compound; system; theory; remark; common logarithm of the forward reaction rate coefficient (per second, from the adsorbed state) at 250 °C
clean (100)-oriented TiN surface; "reaction [C2H3O2]* + Ru(EtCp)(NC4H4) → EtCp* + [C2H3O2]Ru(NC4H4)* (Ru(EtCp)(NC4H4) = (ethylcyclopentadienyl)(pyrrolyl)ruthenium) at a full inhibitor layer of acetic acid (bound by AcOH → C2H3O2* + ½ H2; 5.6 per nm²), 10 Pa gas pressure, 1.78 nm² cell"; transition-state theory on rev-vdW-DF2//r²SCAN+rVV10; "not checked against measurements; from a constrained structure, not a true saddle; its electronic state is in doubt; with estimated vibrations"; -37.5
bare Ru(0001); "reaction [C5H7O2]* + Ru(tmm)(CO)3 → [C5H7O2]Ru(tmm)(CO)2* + CO (Ru(tmm)(CO)3 = tricarbonyl(trimethylenemethane)ruthenium) at a full inhibitor layer of acetylacetone (enol) (bound by Hacac → C5H7O2* + ½ H2; 2.5 per nm²), less one molecule per cell,, 1.57 nm² cell, gas at 10 Pa"; transition-state theory on r²SCAN+rVV10; "not checked against measurements; a higher saddle may lie on the way; from a constrained structure, not a true saddle; the top may be a constrained point on the way into the layer; with estimated vibrations"; 8.2